First-principles data

Compound & System & Method & Remark & Result \\
\hline
N(CH3)4⁺-assisted Si–O cleavage by aqueous OH⁻ in the Si(OSiH3)(OH)2-OSiH3 model of SiO2 & 3 further explicit waters, etchant at 1 mol/L, its parts already together, associative path & LC-ωPBE-D3(BJ)/SMD//B3LYP-D4 & this method missed its lab check & overall free-energy barrier ΔG‡ (25 °C, largest climb from the reactants or any earlier minimum) 62.4 kJ/mol; log10 k (Eyring, per bond, k in s⁻¹, 25 °C, 1 M preassociated etchant) 1.9 \\
Si–Si bond scission by HF2⁻ in water for the silicon model cluster Si(SiH3)2(OH)–SiH3 & 6 further explicit waters, etchant at 1 mol/L, associative path & ωB97M-V/SMD//B3LYP-D4 & this method missed its lab check & overall free-energy barrier ΔG‡ (25 °C, largest climb from the reactants or any earlier minimum) 84.8 kJ/mol; lg(k/s⁻¹) per bond from Eyring theory at 25 °C and c(etchant) = 1 mol/L -2.1; log k_2 (Eyring, per bond, k_2 in M⁻¹ s⁻¹, 25 °C, infinite dilution) -2.1 \\
aqueous cleavage of the Si-Si bond of SiH-Si across the dimer of a nine-atom cage cut from Si(100) and capped with H (a cluster model of silicon) by F⁻ & 3 further explicit waters, etchant at 1 mol/L, an alternative to the lowest path found, associative path & PBE0-D3(BJ)/SMD//B3LYP-D4 & this method missed its lab check; rough, as a constrained structure stands in for a saddle & overall free-energy barrier ΔG‡ (25 °C, largest climb from the reactants or any earlier minimum) 92.9 kJ/mol \\
aqueous oxidation of the Si-H bond of Si-H at a corner of a ten-atom cage cut from silicon and capped with H, as on a (111) face (a cluster model of silicon) by H2O2 & 3 further explicit waters, etchant at 1 mol/L, an alternative to the lowest path found, one-step oxidation & LC-ωPBE-D3(BJ)/SMD//B3LYP-D4 & this method missed its lab check & overall free-energy barrier ΔG‡ (25 °C, largest climb from the reactants or any earlier minimum) 196.9 kJ/mol \\